| formula | space group | theory | linear dichroism of the Li K edge [Mb] | depth of the Li K edge's first peak under the conduction band by the Bethe-Salpeter equation [eV] |
|---|---|---|---|---|
| LiRb3Br4 | Pmmn, No. 59 | BSE on r2SCAN | 17.00 | 0.7 |